According to r2SCAN on HSE06 geometries, the complex formed by a nitrogen substitutional on oxygen and a nitrogen substitutional on oxygen in baddeleyite (ZrO2) (charge -1, spin 1/2, on the O site with 4 Zr at a mean 2.21 Å and the O site with 4 Zr at a mean 2.21 Å, about Ci symmetry, nucleus: O with 4 Zr at 2.15 to 2.26 Å, 2.73 Å from the atom with the most spin, mean of 2 alike) (remark: this charge is never the stable one; in a test radical the isotropic part was over 25% off the all-electron value) has an isotropic ¹⁷O hyperfine coupling a of -1.07 MHz and an axial ¹⁷O hyperfine coupling b (A∥ = a + 2b) of -1.33 MHz.
According to DD-PBE0 on HSE06 geometries, the complex formed by a gallium substitutional on aluminum and a zirconium substitutional on aluminum in α-Al2O3 (R-3c, rhombohedral) (charge 0, spin 1/2, about C1 symmetry, nucleus: O with 3 Al at 1.82 to 1.94 Å and 1 Zr at 2.09 Å, 2.09 Å from the atom with the most spin) (remark: this charge is never the stable one) has an isotropic ¹⁷O hyperfine coupling a of -0.11 MHz, an axial ¹⁷O hyperfine coupling b (A∥ = a + 2b) of -5.15 MHz, a quadrupole coupling eQVzz/h of ¹⁷O of -2.72 MHz and a net spin on the atom (in its Voronoi cell) of 0.061 electrons.